Calculated properties

gas-phase I⁺ formation via e⁻ + PtI → Pt + I⁺ + 2e⁻
functional: r²SCAN-D4//ωB97X-D3(BJ)
remark: not checked against measurements; includes a large, rough spin-orbit shift; a ground state's spin is unsure
thermochemical threshold energy at 0 K: 12.99 eV

dissociative attachment of a free electron to ZrCl₃Br (gas phase, products ZrCl₂Br⁻ and Cl)
functional: r²SCAN-D4//ωB97X-D3(BJ)
remark: not checked against measurements; a ground state's spin is unsure
thermochemical threshold energy at 0 K: 3.60 eV

gas-phase dissociative ionization e⁻ + MoCp(allyl)(CO)2 → MoCp(allyl)(CO)⁺ + CO + 2 e⁻
functional: ωB97M-V//ωB97X-D3(BJ)
remark: not checked against measurements; far from the other functionals
thermochemical threshold energy at 0 K: 8.11 eV

Ti(NH₂)⁺ formation from gas-phase TiCl(NH₂) (e⁻ + TiCl(NH₂) → Ti(NH₂)⁺ + Cl + 2e⁻)
functional: B2GP-PLYP-D3(BJ)//ωB97X-D3(BJ)
remark: not checked against measurements
thermochemical threshold energy at 0 K: 11.32 eV

dissociative attachment of a free electron to CClBr₂I (gas phase, products CClBr₂⁻ and I)
functional: CCSD(T)//ωB97X-D3(BJ)
remark: not checked against measurements
thermochemical threshold energy at 0 K: -0.65 eV

the gas-phase ion-pair formation e⁻ + GaMe2(OH2) → GaMe(OH2)⁺ + CH3⁻ + e⁻
functional: CCSD(T)//ωB97X-D3(BJ)
remark: not checked against measurements
thermochemical threshold energy at 0 K: 8.45 eV

MoO₂I⁺ formation from gas-phase MoO₂I₂ (e⁻ + MoO₂I₂ → MoO₂I⁺ + I + 2e⁻)
functional: r²SCAN-D4//ωB97X-D3(BJ)
remark: not checked against measurements
thermochemical threshold energy at 0 K: 11.89 eV

gas-phase ion-pair formation e⁻ + BMe(NMe3) → B(NMe3)⁺ + CH3⁻ + e⁻
functional: CCSD(T)//ωB97X-D3(BJ)
remark: not checked against measurements
thermochemical threshold energy at 0 K: 8.59 eV

electron-impact ion-pair formation from gas-phase BH₂F giving BHF⁺ and H⁻
functional: PBE0-D3(BJ)//ωB97X-D3(BJ)
remark: not checked against measurements
thermochemical threshold energy at 0 K: 11.78 eV

Ru(OH)₂⁺ formation from gas-phase RuO(OH)₂ (e⁻ + RuO(OH)₂ → Ru(OH)₂⁺ + O + 2e⁻)
functional: ωB97M-V//ωB97X-D3(BJ)
remark: not checked against measurements; a ground state's spin is unsure
thermochemical threshold energy at 0 K: 13.15 eV

the gas-phase dissociative electron attachment e⁻ + Ti(NEt2) → Ti + NEt2⁻
functional: PBE0-D3(BJ)//ωB97X-D3(BJ)
remark: not checked against measurements; a ground state's spin is unsure
thermochemical threshold energy at 0 K: 2.50 eV

dissociative (e,2e) reaction of gas-phase NbI₃ leading to neutral NbI₂ and the I⁺ ion
functional: PBE0-D3(BJ)//ωB97X-D3(BJ)
remark: not checked against measurements; includes a large, rough spin-orbit shift
thermochemical threshold energy at 0 K: 13.33 eV

gas-phase dissociative ionization e⁻ + SnMeBr3 → SnMeBr2 + Br⁺ + 2 e⁻
functional: PBE0-D3(BJ)//ωB97X-D3(BJ)
remark: not checked against measurements
thermochemical threshold energy at 0 K: 14.92 eV

dissociative (e,2e) reaction of gas-phase CHCl₂I leading to neutral CCl₂I and the H⁺ ion
functional: r²SCAN-D4//ωB97X-D3(BJ)
thermochemical threshold energy at 0 K: 17.26 eV

gas-phase ion-pair formation e⁻ + Zn(CH2tBu)Cl → Zn(CH2tBu)⁺ + Cl⁻ + e⁻
functional: B2GP-PLYP-D3(BJ)//ωB97X-D3(BJ)
remark: not checked against measurements
thermochemical threshold energy at 0 K: 7.77 eV

reaction (CH₂SiH₃)₂(g) + e⁻ → SiH₃CH₂CH₂(g) + SiH₃⁻(g), parent molecule: 1,4-disilabutane
functional: B2GP-PLYP-D3(BJ)//ωB97X-D3(BJ)
remark: not checked against measurements
thermochemical threshold energy at 0 K: 2.19 eV